Simulation summary

- CaSnBi2 (P4/mmm): HSE06 calculated band gap 0.00 eV
- Sc10Al3Sb3 (P-62m): r²SCAN calculated band gap 0.00 eV